{"formula": "aqueous-phase scission of the Si-N linkage of the cluster Si(NH2)3-N(SiH3)2 (model for Si3N4) by H2O2, keeping the O-O bond of H2O2 unbroken", "case": "3 additional explicit water molecules, 1 M etchant, associative mechanism", "xc": "r2SCAN-D4/SMD//B3LYP-D4", "remark": "this method missed its lab check", "Gibbs energy ΔG at 25 °C of the third intermediate (an adduct) referenced to infinitely separated reactants [kJ/mol]": -28.5, "Gibbs free energy change from the separated reactants to the product complex at 25 °C [kJ/mol]": -39.9}
{"formula": "B on an interstitial site of the Si-terminated NiSi2(111) / N-terminated TiN(111) coincidence interface", "case": "1 solute per 0.88 nm², 7:12 surface unit cell match, twist angle 10.9°, TiN strain -2.8% and -2.8%", "xc": "DFT-PBEsol", "remark": "the same calculation in r2SCAN missed its lab check; an idealized interface, with no sites tried inside the TiN; the conductor would break within itself first; the fracture surfaces are metastable", "Rice-Wang change in work of separation per solute atom, solute on the NiSi2 fracture surface (negative if embrittling) [eV]": 0.92}
{"formula": "bilayer of H-WSeTe (Se-W-Te from the bottom) on H-WSeTe (Te-W-Se from the bottom) midway between AbA BaB and AbA CbC stacking", "case": "stacking listed bottom to top, anions in uppercase", "xc": "optB86b-vdW", "remark": "not checked against measurements; sensitive to the choice of valence shells", "total energy relative to the AbA BaB configuration [meV per unit cell]": 22.10, "interlayer distance between facing atomic planes [Å]": 3.266}
{"formula": "monoclinic hafnium oxide", "sg": "P21/c", "case": "(C(O)–Ta(Hf)) defect complex, charge +2, spin 1/2, on the O site with 3 Hf at a mean 2.08 Å, about C1 symmetry, nucleus: C with 1 O at 1.44 Å, 1 Ta at 2.05 Å and 1 Hf at 2.28 Å, part of the defect and with the most spin", "xc": "DFT-HSE06", "smallest-magnitude principal value of the ¹³C hyperfine tensor [MHz]": 18.0, "¹³C hyperfine principal value A2 (intermediate in magnitude) [MHz]": 25.9, "¹³C hyperfine tensor eigenvalue with the largest absolute value [MHz]": 209, "core spin-polarisation contribution to the ¹³C Fermi contact term [MHz]": -71.7}
{"formula": "adsorbed Ru(acac)2(CO)2 → adsorbed Ru(CH3C(O)CHC(CH2)O)(acac)(CO)2 + adsorbed H on Ru(0001) pre-covered by CO at 5.7 nm⁻²", "case": "1.59 nm² cell, acac: acetylacetonate", "xc": "harmonic transition-state theory on rev-vdW-DF2", "remark": "this method missed its lab check on clean surfaces' barriers; any barrier to entering the layer is left out; may be too fast, as any rise to the separated fragments isn't counted", "log10(reaction probability per collision from the gas) at 300 °C, site blocking by the layer ignored": 0.0}
{"formula": "[Ga(C6H6NO6)(H2O)2](aq)", "case": "octahedral, singlet, ligand bound by 1 amine N and 3 carboxyl O; ligand, in any protonation state: nitrilotriacetate", "xc": "ωB97M-V/SMD//B3LYP-D4 with no outer waters", "highest occupied orbital eigenvalue εH [eV]": -10.182, "ε_LUMO (orbital may be diffuse) [eV]": 0.530, "Gibbs energy of solvation in a continuum solvent [kJ/mol]": -259.2, "net dipole moment [D]": 13.81}
{"formula": "reduced-density amorphous InGaZnO4 (ρ = 5.24 g cm⁻³)", "case": "O atom (of a hydroxyl; neighbours In at 2.20 Å (which has 6 O), In at 2.22 Å (6 O), In at 2.22 Å (6 O); H at 0.982 Å; 0.98 Å from the defect) at interstitial H (charge +1; as a hydroxyl; nearest metals Zn at 2.4 Å, Zn at 2.4 Å, In at 2.7 Å, In at 2.7 Å and In at 2.7 Å)", "xc": "r2SCAN with a full core hole", "remark": "such values missed their lab check; a learned potential made the glass", "O K-edge absorption onset shift relative to the same atom without the defect [eV]": 2.25, "change in oxygen K-edge X-ray absorption centroid energy from that of the same atom without the defect [eV]": 1.42}
{"formula": "amorphous SiO2 surface carrying 4.1 × 10¹⁴ OH/cm²", "case": "band of the Si-O stretch of O bonded to Hf and Si (mixed with the Hf-O stretch of O bonded to Hf and Si; one mode per cell) at the reacting site before the step O-H* + O-HfI3* → (O)2HfI2* + HI (earlier: HfI4 binds at O-H and loses I as HI), A_cell = 1.5 nm²", "xc": "r2SCAN+rVV10", "remark": "not checked against measurements; one small patch, and a learned potential made the glass", "absolute IR intensity A per cell (E-field perpendicular to the surface) [km/mol]": 320}